formula; symmetry; system; functional; remark; ionization potential (IP) [eV]; experiment
wurtzite GaAs; P63mc, #186; (10-10)-oriented surface, 3.5 Å film; LDA; -; 5.35; GaAs (F-43m): ionisation energy = 5.5 eV (photoemission threshold)
SnS2; -; ultrathin sheet; PBEsol; -; 6.75; -
Mg2CdHgTe4; Cm; (010) surface, 4.7 Å film; HSE06@PBE; -; 6.04; -
Sn2GeZnO4; Pm, #6; ultrathin sheet, 2 layers; vdW-DF-cx; doubtful; 4.10; -
CuInTe2; I-42d; (110) surface, 4.3 Å film; PBEsol; -; 4.63; -
α-MgCl2; R-3m, #166; ultrathin sheet, 2 layers; HSE06; -; 9.18; -
Bi2Te3; R-3m; sheet, 1 layer; HSE06@PBE; -; 5.67; Bi2Te3 (R-3m): ionisation energy = 5.3 eV (photoemission threshold)
2H-SiC; P63mc; (10-10) surface, 8.0 Å film, hydrogen-capped; PBEsol; -; 4.97; -